With r2SCAN on HSE06 geometries, we obtain for the Clᵢ defect in Si (charge 0, spin 1/2, about C2 symmetry, nucleus: Cl with 2 Si at 2.17 Å, part of the defect, 2.17 Å from the atom with the most spin) (remark: the cell is far too small for this state; sensitive to the k-mesh; the isotropic part lacks core polarization; in a test radical the isotropic part was over 25% off the all-electron value) a ³⁵Cl isotropic hyperfine coupling constant of 40.1 MHz and an anisotropic ³⁵Cl hyperfine parameter b (A∥ = a + 2b) of -1.46 MHz. With DD-PBE0 on HSE06 geometries, we obtain for Cl on O's site next to Nb on Zr's site in monoclinic ZrO2 (P21/c) (charge +1, spin 1/2, on the O site with 3 Zr at a mean 2.09 Å, about C1 symmetry, nucleus: Cl with 1 Nb at 2.37 Å, 2 Zr at 2.45 to 2.62 Å and 3 O at 2.63 to 2.70 Å, part of the defect, 2.37 Å from the atom with the most spin) (remark: the isotropic part lacks core polarization) a ³⁵Cl isotropic hyperfine coupling constant of -5.12 MHz and an anisotropic ³⁵Cl hyperfine parameter b (A∥ = a + 2b) of 1.73 MHz.